Computed values

## monoclinic BeZnSi2As4 (space group C2)
DFT-HSE06 results
calculated Eg: 1.70 eV

## monoclinic CuZn2InTe2Se2 (space group C2)
HSE06 with spin-orbit coupling results
calculated Eg: 1.30 eV

## CuMnO2 (space group C2/m)
DFT-r2SCAN results
calculated Eg: 0.90 eV

## orthorhombic K2FeAlO4 (space group C222_1)
r2SCAN+U results
calculated Eg: 3.58 eV

## triclinic AgIn8Ga7Al16O48 (space group P1)
DFT-HSE06 results
calculated Eg: 2.74 eV

## hexagonal LiSiB (space group P-6m2)
DFT-HSE06 results
calculated Eg: 0.33 eV

## triclinic PbIn32Sn8S31 (space group P1)
HSEsol results
calculated Eg: 1.05 eV

## C40 WAl2
DFT-HSE06 results
calculated Eg: 0.00 eV

## orthorhombic Y2Nb3Ge4 (space group Pnma)
DFT-r2SCAN results
calculated Eg: 0.00 eV

## tetragonal Li2PbHgTe4 (space group I-42m)
DFT-HSE06 results
calculated Eg: 0.58 eV

## Tl2OsO5 (space group Pnma)
DFT-r2SCAN results
calculated Eg: 1.22 eV

## rhombohedral ZnBeTe2 (space group R3m)
HSE06 with spin-orbit coupling results
calculated Eg: 2.27 eV